Within GGA-PBEsol, Co migration by the interstitial mechanism in monoclinic HfO2 [P21/c] (path: the lowest for long-range travel within one plane, charge 0) (remark: a rival form or path lies close; the supercell may bias an open shell's anisotropy; not checked against measurements) is found to have a dE_m/dε for in-plane biaxial strain, (001) plane (ε > 0 in tension) of -106 meV/% and a dE_m/dε (uniaxial stress ∥ [100], tensile ε > 0) of -34 meV/%.

Within detailed balance with unit sticking on RPBE//rev-vdW-DF2, MoO2Br2 adsorbed on Si-terminated Mo3Si(110) (remark: the same calculation in rev-vdW-DF2 missed its lab check on binding energies) is found to have a log10 of the desorption rate constant in s⁻¹ at 200 °C of 5.3, a log10 of the desorption rate constant in s⁻¹ at 300 °C of 7.6 and a log10 of the desorption rate constant in s⁻¹ at 400 °C of 9.2.

a single N-for-Rh substitution 0.8 Å deep in Si-terminated RhSi(011) (MnP prototype) (axes b < a < c, N relaxes off the site) was studied in r2SCAN+rVV10 on rescaled rev-vdW-DF2 geometries (remark: the same calculation in rev-vdW-DF2 missed its lab check on pure metals), where its E_form(N_Rh) with respect to NH₃(g) − 3/2 H₂(g) and solid Rh equals 3.26 eV and its segregation energy ΔE_seg referenced to a like site 3.3 Å beneath the surface (negative values favour this site) equals -0.32 eV.

Within CCSD(T)//PBE0-D3(BJ), the gas-phase reaction Al(iBu)3 → Al(iBu)2 + iBu (remark: not checked against measurements) is found to have a bond dissociation enthalpy at 298 K of 331.4 kJ mol⁻¹.